Calculated properties

When orthorhombic rubidium germanium triiodide (P2$_{1}$2$_{1}$2$_{1}$) is calculated with r2SCAN+rVV10, the electric field gradient (EFG) V$_{zz}$ at rubidium nuclei is 1.76 ×10²¹ V/m², the Rb quadrupolar asymmetry parameter η$_{Q}$ is 0.70, the size of the Rb NMR quadrupolar coupling C$_{Q}$ is 5.67 MHz, the highest-frequency Rb NQR line is 3.06 MHz, the electric field gradient (EFG) V$_{zz}$ at germanium nuclei is -2.12 ×10²¹ V/m² and the Ge quadrupolar asymmetry parameter η$_{Q}$ is 0.38.

We ran r2SCAN on tetragonal Ga$_{2}$Ir$_{2}$TaTiLi$_{2}$ (P$\bar{4}$m2) and found that its electric field gradient (EFG) V$_{zz}$ at lithium nuclei is 0.03 ×10²¹ V/m², its electric field gradient (EFG) V$_{zz}$ at titanium nuclei is 0.42 ×10²¹ V/m², its Ti quadrupolar asymmetry parameter η$_{Q}$ is 0.00, its size of the Ti NMR quadrupolar coupling C$_{Q}$ is 2.49 MHz, its highest-frequency Ti NQR line is 0.533 MHz and its electric field gradient (EFG) V$_{zz}$ at tantalum nuclei is -2.55 ×10²¹ V/m².

When tetragonal CuSrLi$_{3}$N$_{2}$ (I4$_{1}$md) is calculated with r2SCAN, the electric field gradient (EFG) V$_{zz}$ at strontium nuclei is -9.08 ×10²¹ V/m², the Sr quadrupolar asymmetry parameter η$_{Q}$ is 0.60, the size of the Sr NMR quadrupolar coupling C$_{Q}$ is 67.0 MHz, the highest-frequency Sr NQR line is 10.8 MHz, the electric field gradient (EFG) V$_{zz}$ at copper nuclei is -8.86 ×10²¹ V/m² and the Cu quadrupolar asymmetry parameter η$_{Q}$ is 0.10.

When tetragonal CrCu$_{4}$Te$_{4}$ (I$\bar{4}$2m) is calculated with r2SCAN, the electric field gradient (EFG) V$_{zz}$ at chromium nuclei is -0.08 ×10²¹ V/m², the Cr quadrupolar asymmetry parameter η$_{Q}$ is 0.00, the size of the Cr NMR quadrupolar coupling C$_{Q}$ is 0.302 MHz, the highest-frequency Cr NQR line is 0.151 MHz, the electric field gradient (EFG) V$_{zz}$ at tellurium nuclei is 4.54 ×10²¹ V/m² and the Te quadrupolar asymmetry parameter η$_{Q}$ is 0.55.

We ran r2SCAN on tetragonal AlTiPd$_{2}$ (P4/mmm) and found that its electric field gradient (EFG) V$_{zz}$ at titanium nuclei is 0.33 ×10²¹ V/m², its Ti quadrupolar asymmetry parameter η$_{Q}$ is 0.00, its size of the Ti NMR quadrupolar coupling C$_{Q}$ is 2.00 MHz, its highest-frequency Ti NQR line is 0.428 MHz and its electric field gradient (EFG) V$_{zz}$ at aluminum nuclei is -0.03 ×10²¹ V/m².

When rhombohedral AgRaF$_{6}$ (R$\bar{3}$m) is calculated with r2SCAN, the electric field gradient (EFG) V$_{zz}$ at silver nuclei is 0.36 ×10²¹ V/m², the Ag quadrupolar asymmetry parameter η$_{Q}$ is 0.00, the electric field gradient (EFG) V$_{zz}$ at radium nuclei is -1.21 ×10²¹ V/m², the Ra quadrupolar asymmetry parameter η$_{Q}$ is 0.00, the electric field gradient (EFG) V$_{zz}$ at fluorine nuclei is 21.9 ×10²¹ V/m² and the F quadrupolar asymmetry parameter η$_{Q}$ is 0.15.

We ran r2SCAN on orthorhombic W$_{4}$TaTi (Cmmm) and found that its electric field gradient (EFG) V$_{zz}$ at titanium nuclei is 0.65 ×10²¹ V/m², its Ti quadrupolar asymmetry parameter η$_{Q}$ is 0.13, its size of the Ti NMR quadrupolar coupling C$_{Q}$ is 3.88 MHz, its highest-frequency Ti NQR line is 0.829 MHz, its electric field gradient (EFG) V$_{zz}$ at tantalum nuclei is -1.81 ×10²¹ V/m² and its Ta quadrupolar asymmetry parameter η$_{Q}$ is 0.87.

We ran r2SCAN+rVV10 on orthorhombic HfGeSe$_{4}$ (Cmc2$_{1}$) and found that its electric field gradient (EFG) V$_{zz}$ at hafnium nuclei is -6.58 ×10²¹ V/m², its Hf quadrupolar asymmetry parameter η$_{Q}$ is 0.36, its size of the Hf NMR quadrupolar coupling C$_{Q}$ is 536 MHz, its highest-frequency Hf NQR line is 113 MHz, its electric field gradient (EFG) V$_{zz}$ at germanium nuclei is -13.8 ×10²¹ V/m² and its Ge quadrupolar asymmetry parameter η$_{Q}$ is 0.14.